ordered Zr₀.₅Ti₀.₅Si(100) (space group Pmn2₁), 3.7 Å film / PBE / mean density of states in a window of roughly ±0.2 eV centred on EF 0.717 states/eV per atom
rock-salt yttrium bismuthide(001), 18.7 Å film / PBEsol / mean density of states in a window of roughly ±0.2 eV centred on EF 0.133 states/eV per atom
NiCuAl2 (space group P4/mmm) / PBE / mean density of states in a window of roughly ±0.2 eV centred on EF 0.235 states/eV per atom / polycrystalline shear modulus in the Voigt-Reuss-Hill approximation 62.41 GPa / Hill-averaged Young's modulus 162.8 GPa / stiffness matrix element C11 178.6 GPa / stiffness matrix element C12 120.2 GPa / stiffness matrix element C13 119.9 GPa
Fe (space group Fm-3m), (111) surface, 7.9 Å film / PBE (remark: doubtful) / mean density of states in a window of roughly ±0.2 eV centred on EF 2.300 states/eV per atom
CaZrGa₂Pb₂(010) (space group Amm2), 8.7 Å film / PBE / mean density of states in a window of roughly ±0.2 eV centred on EF 0.586 states/eV per atom
ordered Hf₀.₂Ti₀.₈N(001) (space group Immm), 7.6 Å film / PBE / mean density of states in a window of roughly ±0.2 eV centred on EF 0.546 states/eV per atom
ordered Ta₀.₅Nb₀.₅C(11-20) (space group P-6m2), 6.1 Å film / PBE / mean density of states in a window of roughly ±0.2 eV centred on EF 0.439 states/eV per atom
rhodium(111), 8.8 Å film / vdW-DF-C09 / mean density of states in a window of roughly ±0.2 eV centred on EF 1.623 states/eV per atom
CrTiCN(110) (space group P4/mmm), 4.2 Å film / LDA (remark: doubtful) / mean density of states in a window of roughly ±0.2 eV centred on EF 0.856 states/eV per atom
Hf₂CN (space group R-3m) / LDA / mean density of states in a window of roughly ±0.2 eV centred on EF 0.219 states/eV per atom / mean magnitude of the group velocity on the Fermi surface 9.244 10⁵ m/s
PbSnSe₃ (space group P3m1) / LDA / mean density of states in a window of roughly ±0.2 eV centred on EF 0.252 states/eV per atom
TaVN₂(11-20) (space group P-6m2), 7.2 Å film / PBE / mean density of states in a window of roughly ±0.2 eV centred on EF 0.681 states/eV per atom
ordered Cd₀.₅Zn₀.₅, (11-20)-oriented slab, about 9 Å thick, with In for the outermost Cd / LDA / mean density of states in a window of roughly ±0.2 eV centred on EF 0.330 states/eV per atom
CoPtNi₂Si₄(001) (space group P2₁/m), 7.7 Å film / r²SCAN+rVV10 / mean density of states in a window of roughly ±0.2 eV centred on EF 0.426 states/eV per atom
NiAl₂ (space group P-3m1) / LDA (VWN) / mean density of states in a window of roughly ±0.2 eV centred on EF 0.416 states/eV per atom
β-LiPb(110) (space group Pm-3m), 12.6 Å film / PBEsol (remark: doubtful) / mean density of states in a window of roughly ±0.2 eV centred on EF 0.291 states/eV per atom
O1-cobalt dioxide, 2D form, 5 layers / LDA (VWN) / mean density of states in a window of roughly ±0.2 eV centred on EF 0.846 states/eV per atom / spin polarization near the Fermi level -57.38 % / maximum local spin moment 0.713 μB
TaMoSe₄ (space group Cm), 2D form, 3 layers / r²SCAN+rVV10 / mean density of states in a window of roughly ±0.2 eV centred on EF 0.519 states/eV per atom
La₃Sc(100) (space group Imm2), 5.4 Å film / PBEsol / mean density of states in a window of roughly ±0.2 eV centred on EF 1.885 states/eV per atom
InSn(110) (space group P4/mmm), 11.7 Å film / r²SCAN / mean density of states in a window of roughly ±0.2 eV centred on EF 0.461 states/eV per atom
titanium monosilicide(010) (space group Cmmm), 12.7 Å film / AM05 / mean density of states in a window of roughly ±0.2 eV centred on EF 0.668 states/eV per atom
NiCu₂ (space group I4/mmm) / PBEsol (remark: doubtful) / mean density of states in a window of roughly ±0.2 eV centred on EF 0.639 states/eV per atom
ScHfCo₂(110) (space group Fm-3m), 8.9 Å film / PBE / mean density of states in a window of roughly ±0.2 eV centred on EF 0.712 states/eV per atom / spin polarization near the Fermi level -4.33 % / maximum local spin moment 0.292 μB
RhPb₂(101) (space group I4/mcm), 11.0 Å film / PBE / mean density of states in a window of roughly ±0.2 eV centred on EF 0.628 states/eV per atom
HfTi₅N₆(100) (space group C2/m), 4.5 Å film / PBEsol / mean density of states in a window of roughly ±0.2 eV centred on EF 0.524 states/eV per atom
TiMoSi₄(001) (space group P2/c), 11.8 Å film / PBEsol / mean density of states in a window of roughly ±0.2 eV centred on EF 0.472 states/eV per atom
IrPtGe2 (space group Pmn21), (100) surface, 5.5 Å film / PBEsol (remark: doubtful) / mean density of states in a window of roughly ±0.2 eV centred on EF 0.520 states/eV per atom
Nb₂WCN₂(11-20) (space group P3m1), 5.9 Å film / PBE / mean density of states in a window of roughly ±0.2 eV centred on EF 0.629 states/eV per atom
WZrSi₂, (010)-oriented slab, about 10 Å thick (on the ordered crystal's own axes), with Ta for the outermost Zr / PBE / mean density of states in a window of roughly ±0.2 eV centred on EF 0.883 states/eV per atom
GeSi3C3Sn (space group P3m1), (11-20) surface, 5.1 Å film / PBE / mean density of states in a window of roughly ±0.2 eV centred on EF 0.376 states/eV per atom
CoZnTe₂(10-10) (space group P-3m1), 14.5 Å film / PBEsol / mean density of states in a window of roughly ±0.2 eV centred on EF 0.599 states/eV per atom
B2 ScAl(110) (space group Pm-3m), 21.3 Å film / r²SCAN / mean density of states in a window of roughly ±0.2 eV centred on EF 0.453 states/eV per atom